Calculations on Ta2MoGa (P4/mmm) with rev-vdW-DF2 yield a density of states N(E) averaged over approximately EF ± 0.4 eV of 0.590 states/eV per atom.
With r2SCAN meta-GGA, we obtain for hafnium on the barium site (Hf_Ba) (14-fold site) in Ba5Ga5Sn (P-6m2) (site fraction 1/15) a density of states N(E) averaged over approximately EF ± 0.4 eV of 0.360 states/eV per atom.
Calculations on IrCoRhAl4 (Amm2) with r2SCAN meta-GGA yield a calculated band-gap energy of 0.00 eV.
With DFT (PBEsol), we obtain for the (10-10) W2Fe3Si surface (P63/mmc) (4.1-Å-thick slab) a calculated band-gap energy of 0.00 eV.
Calculations on a neutral O interstitial in CuGe2P3 (Imm2) (30-atom cell) with BEEF-vdW yield a density of states N(E) averaged over approximately EF ± 0.4 eV of 0.097 states/eV per atom.
Calculations on niobium on the titanium site (Nb_Ti) in L12 TiPt3 (Pm-3m) (site fraction 1/8) with DFT (PBEsol) yield a ΔE_sub of 1.30 eV.
With HSE06 hybrid DFT, we obtain for the (100) surface of stannite Ag2CdGeSe4 (I-42m) (8.8 Å film) a calculated smallest direct gap of 1.386 eV.
Calculations on neutral hydrogen in an interstitial position (H_i) in AlNbO4 (C2/c) (24-atom supercell) with HSE06 hybrid DFT (remark: doubtful: the result may have an error that comes from the set-up or the analysis) yield a maximum local spin moment of 0.556 Bohr magnetons.
With HLE17, we obtain for the (001) surface of Ca3InGa (Cmcm) (5.3 Å film) a density of states N(E) averaged over approximately EF ± 0.2 eV of 0.567 states/eV per atom.
Calculations on Sr2Au2Sn (C2/m) with r2SCAN meta-GGA yield a volume of 27.5 Å³/atom.
Calculations on the (101) YCoSb2 surface (P4/nmm) (7.8-Å-thick slab) with HSE06 hybrid DFT (remark: doubtful: it includes the strain energy of another functional's geometry) yield a γ_surf of 0.80 J m⁻².
With HISS, we obtain for the (100) surface of AgHg2AlS4 (I-42m) (14.4 Å film) an IP of 7.40 eV.
Calculations on a neutral Al vacancy (site 2 of 2) in LiHAlPO5 (P-1) (36-atom cell) with HSE06 hybrid DFT (remark: doubtful: differences from other cells or methods may come from unequal k-meshes, smearings or other settings) yield a maximum local spin moment of 0.427 Bohr magnetons.
With DFT (PBEsol), we obtain for iron on the vanadium site (Fe_V) (site 2 of 3) in V5B6 (Cmmm) (site fraction 1/20) a ΔE_sub of 1.44 eV.
Calculations on BaSr2CrF8 (P-1) with DFT (PBEsol) yield a G_VRH of 22.66 GPa, a Young's modulus (Voigt–Reuss–Hill average) of 58.33 GPa, a maximum local spin moment of 3.167 Bohr magnetons, an isotropic Poisson ratio (VRH) of 0.287, a speed of sound (longitudinal, polycrystalline) of 4.164 km s⁻¹ and an aggregate shear-wave velocity VS of 2.276 km s⁻¹.
With r2SCAN meta-GGA, we obtain for a neutral gold interstitial (Au_i) in MnAu14Ge (Amm2) (32-atom supercell) a density of states N(E) averaged over approximately EF ± 0.4 eV of 0.303 states/eV per atom, a spin polarization ratio near the Fermi energy of -2.62 %, a total spin moment ms of the cell of 8.662 Bohr magnetons and a maximum local spin moment of 4.313 Bohr magnetons.
With r2SCAN meta-GGA, we obtain for lead on the aluminum site (Pb_Al) (next to 4 Ag and 8 Al) in Ag6Al5 (Cm) (site fraction 1/15) a density of states N(E) averaged over approximately EF ± 0.4 eV of 0.306 states/eV per atom.
Calculations on neutral lithium in an interstitial position (Li_i) in Ta2Pt2Se5Te3 (P3m1) (36-atom supercell) with rev-vdW-DF2 yield a density of states N(E) averaged over approximately EF ± 0.4 eV of 0.403 states/eV per atom.
With r2SCAN meta-GGA, we obtain for the (100) Zr2N2O surface (I4/mmm) (8.0-Å-thick slab) an electron affinity χ of 2.28 eV.
Calculations on ScBi3Se6 (P21/m) with DFT (PBEsol) yield an aggregate shear-wave velocity VS of 1.352 km s⁻¹ and a θD from the mean sound velocity of 151.4 K.
With r2SCAN meta-GGA, we obtain for Ti5Ni7 (P-3m1) a lattice parameter along the a axis of 4.783 angstrom, a lattice constant c of 7.727 angstrom, a ρ of 7.054 g/cm^3, a mean nearest-neighbour (NN) spacing of 2.486 angstrom and a shortest interatomic distance of 2.338 angstrom.
Calculations on the (11-20) CaBi2O6 surface (P-31m) (8.3-Å-thick slab) with DFT (PBEsol) yield a γ_surf of 1.07 J m⁻².
With WC, we obtain for a nanosheet of Mo2Te3Se (remark: doubtful) an electron affinity χ of 3.71 eV.
With DFT (PBEsol), we obtain for the (10-10) MnFeSi surface (P-62m) (21.8-Å-thick slab) a calculated band-gap energy of 0.00 eV.